Simulation summary

| Formula | Symmetry | Case | Method | Remark | Result |
|---|---|---|---|---|---|
| AgScSe2O8 | No. 12 | holes in the valence band | HSE06+SOC | The holes are so heavy that they may hop rather than move in bands, which the calculation assumes | S (900 K, doping 1e+18 cm⁻³) 795 μV K⁻¹; S (900 K, doping 1e+19 cm⁻³) 597 μV K⁻¹; S (900 K, doping 1e+20 cm⁻³) 398 μV K⁻¹; S (900 K, doping 1e+21 cm⁻³) 195 μV K⁻¹ |
| B19 TiPd | Pmma | Ti 2p core level, reference: titanium, in space group 194 | DFT-r2SCAN | - | Fermi-level-referenced binding energy (BE) 453.97 eV; BE shift 0.17 eV; initial-state shift 0.23 eV; core-hole screening contribution to the binding energy shift -0.06 eV |
| BiGaPt2Zr2 | No. 122 | T/K = 300 | DFT-r2SCAN | - | lattice thermal conductivity κL of an individual 100 nm crystallite along the a axis 4.6 W m⁻¹ K⁻¹; intragranular κ_lat along the b axis (grain size 100 nm) 4.6 W m⁻¹ K⁻¹; intragrain lattice thermal conductivity along c for a grain size of 100 nm 4.0 W m⁻¹ K⁻¹ |
| CaAg2O4 | I41/a | - | DFT-r2SCAN | - | Ag–O nearest-neighbor distance 2.00 Å; Ca–O nearest-neighbor distance 2.47 Å |
| CuCo(PO4)2 | P21/m | - | r2SCAN+U | - | P–O nearest-neighbor distance 1.50 Å; Cu–O nearest-neighbor distance 1.80 Å; Co–O nearest-neighbor distance 1.90 Å |
| ZnSe | No. 160 | holes in the valence band | HSE06+SOC | - | S (900 K, doping 1e+18 cm⁻³) 646 μV K⁻¹; S (900 K, doping 1e+19 cm⁻³) 448 μV K⁻¹; S (900 K, doping 1e+20 cm⁻³) 256 μV K⁻¹; S (900 K, doping 1e+21 cm⁻³) 105 μV K⁻¹ |
| SnMgSr | No. 62 | - | r2SCAN+SOC | The undoped crystal's own electrons and holes change the coefficient by 10 μV/K or more up to 10¹⁹ per cm³ at 300 K, up to 10²⁰ at 600 K and up to 10²⁰ at 900 K, and the second set's often at heavier doping and lower temperature too. Those values, of which some even have their sign reversed, hang on the overlap, and on giving electrons and holes the same relaxation time. r2SCAN can close a real gap. HSE06 gives these bands no gap | intrinsic electrical conductivity in the a direction divided by the relaxation time at 300 K 2.4 ×10¹⁸ per Ω m s; intrinsic electrical conductivity in the a direction divided by the relaxation time at 600 K 4.8 ×10¹⁸ per Ω m s; intrinsic electrical conductivity in the a direction divided by the relaxation time at 900 K 7.8 ×10¹⁸ per Ω m s; σb/τ (undoped, 300 K) 4.5 ×10¹⁸ per Ω m s; σb/τ (undoped, 600 K) 8.7 ×10¹⁸ per Ω m s; σb/τ (undoped, 900 K) 14 ×10¹⁸ per Ω m s |
| BaCa2O3 | P-3m1 | - | DFT-r2SCAN | - | Ba RMS displacement per axis at 0 K 0.037 Å; Ca RMS displacement per axis at 0 K 0.047 Å; O RMS displacement per axis at 0 K 0.062 Å |